Simulation summary

Formula & Symmetry & Case & Functional & Remark & Surface energy σ [J m⁻²] \\
\hline
(001) monoclinic CoAl$_3$O$_6$ surface & Pc & no spin & r2SCAN meta-GGA & may be polar & 2.00 \\
(0001) hexagonal Cs$_2$Pt$_3$CdTl$_4$ surface & P6$_3$/mmc & - & r2SCAN meta-GGA & - & 0.06 \\
(10$\bar{1}$3) trigonal MgICl surface & P$\bar{3}$m1 & - & r2SCAN+rVV10 & - & 0.20 \\
Pd3TlH & Pm-3m & (221) surface & r2SCAN meta-GGA & - & 1.15 \\
(2$\bar{1}$$\bar{1}$2) trigonal CdGe$_2$I$_6$ surface & P$\bar{3}$1m & - & r2SCAN+D4 & - & 0.17 \\
(010) orthorhombic Yb$_8$Si$_{11}$ surface & Imm2 & - & r2SCAN+rVV10 & - & 1.24 \\
(11$\bar{2}$2) hexagonal MgAu$_8$ surface & P$\bar{6}$2m & - & r2SCAN meta-GGA & - & 0.91 \\
(01$\bar{1}$3) trigonal Na$_3$TaBr$_2$F$_6$ surface & P$\bar{3}$ & - & r2SCAN+rVV10 & - & 0.27 \\